Formula & Symmetry & Case & Method & Work function Φ [eV] & lab value \\
\hline
(001) V surface & Pm$\bar{3}$n & 6.5 Å thick film & DFT-LDA & 4.5 & V (Im-3m): work function 4.3 eV (bulk) \\
AlWTaTi & - & thin (110)-oriented layer, ~12 Å thick & SOGGA & 4.8 & - \\
(0001) Ru$_2$Mo surface & P6$_3$/mmc & 19.6 Å thick film & r²SCAN & 4.6 & - \\
Ru2CuO6 & P42/mnm & (100) surface, 4.5 Å film & HSE & 6.9 & - \\
(101) AlNb$_4$B surface & P4/mcc & 7.7 Å thick film & r²SCAN & 3.8 & - \\
(110) AlIr$_2$Ta$_2$Sb surface & I$\bar{4}$2d & 6.4 Å thick film & r²SCAN & 4.4 & - \\
(110) MoTaHf$_2$Si$_2$ surface & Pmc2$_1$ & 9.7 Å thick film & HSE & 3.1 & - \\
(100) AlNiCo$_2$ surface & I$\bar{4}$m2 & 3.6 Å thick film & mBEEF & 4.7 & - \\